First-principles data

With r²SCAN+U+rVV10, we obtain for rhombohedral RbTlV$_2$Cl$_8$ (space group R$\bar{3}$, No. 148) a net spin moment of 0.33 μB/atom.
With r2SCAN meta-GGA, we obtain for cubic Bi$_{13}$O$_{20}$ (space group I23, No. 197) a net spin moment of 0.03 μB/atom.